* (101)-oriented CaFe2Si2 surface (I4/mmm), 7.2 Å film: PBEsol net spin moment 0.47 μ_B/atom
* Y2Ni2Al (Immm): r2SCAN average DOS within approximately ±0.4 eV of the Fermi level 0.726 states/eV per atom
* Ag2CdZn3Ga2S8 (P1), germanium on the gallium site (Ge_Ga) (site 2 of 2), 1 in 4: HSE06 a 6.504 Å, lattice parameter b 6.733 Å, lattice constant c 7.946 Å, average of the 4 shortest interatomic distances from the doping site 2.393 Å, relative variation of the volume per atom 1.002 %
* V2FeNiSn2 (I-42d): PBEsol Debye temperature derived from elastic moduli 356.1 K
* VB3 (C2/m): PET-OMat-S (machine-learned potential) (remark: without LO-TO splitting) top zone-centre optical mode 871 1/cm
* (11-20)-oriented La2RhSe surface (R-3m), 6.2 Å film: AM05 (remark: doubtful: it includes the strain energy of another functional's geometry) γ_surf 1.09 J/m2
* chalcopyrite ZnGeSb2: SOGGA11 calculated E_LUMO − E_HOMO 0.029 eV
* Ti3SiO8 (P2/m), neutral oxygen monovacancy (V_O) (site 2 of 4), 48-atom cell: LC-ωPBE calculated E_LUMO − E_HOMO 6.056 eV, total spin moment per cell 2 μ_B, largest on-site spin moment 0.623 μ_B
* La3IrNi2Zn3 (P-62m), (10-10) surface, 18.5 Å film: vdW-DF-cx average DOS within approximately ±0.2 eV of the Fermi level 0.681 states/eV per atom
* (100)-oriented Hg5S2Te3 surface (I-4m2), 4.4 Å film: r2SCAN (remark: doubtful: the cells may differ in a second way, such as a distortion that only some of them made, so their differences needn't come from the stated change) IP 5.23 eV
* Sc4BiAsSe2 (P2/m), sulfur on the selenium site (S_Se) (site 2 of 2), 1 in 8: r2SCAN+SOC (remark: doubtful: it includes the strain energy of another functional's geometry) substitution energy -0.61 eV
* Pd2P (Cmc2_1): PBEsol Debye temperature derived from elastic moduli 276.5 K
* Pt2CuAl (P4/mmm), Rh substituting for Pt, 1 in 16: AM05 average DOS within approximately ±0.4 eV of the Fermi level 0.260 states/eV per atom
* boron disulfide (P2_1/c), tellurium on the sulfur site (Te_S) (site 2 of 4), 3.12% Te: HSE06+D3(BJ) (remark: doubtful: the cell isn't fully relaxed) calculated max. energy gap near EF 2.897 eV, calculated E_LUMO − E_HOMO 2.897 eV
* (100)-oriented PtAu3 surface (I4/mmm), 10.3 Å film: HSE06 vacuum work function 5.31 eV
* Sc2ZrAl6 (P6/mmm), tantalum on the zirconium site (Ta_Zr), 1 in 6: HSE06 substitution energy 1.46 eV
* SrPb2O2BrCl (P-1): r2SCAN+rVV10 E_f -1.92 eV/atom
* strontium dioxide (C2/c): HISS calculated band gap Eg 6.18 eV
* W2Ir5Pt (Amm2): OFR2 average DOS within approximately ±0.4 eV of the Fermi level 0.674 states/eV per atom
* Ga4AsSb3 (Cm), neutral Sb interstitial, 32-atom cell, from the pure elements: PBEsol (remark: doubtful) formation energy E_f 2.68 eV
* (010)-oriented Mg2Zn2Se3Te surface (Cm), 10.4 Å film: MS1 IP 5.95 eV
* Fe2Ni7 (P-31m), (0001) surface, 18.1 Å film: PBEsol net spin moment 1.09 μ_B/atom
* VCoPt14 (P4/mmm), neutral platinum monovacancy (v_Pt) (site 2 of 5), 32-atom cell: BEEF-vdW (remark: doubtful) total spin moment per cell 8.188 μ_B
* ZrIrSn (P-62c), platinum on the iridium site (Pt_Ir) (10-fold site), 1 in 12: r2SCAN substitution energy -0.52 eV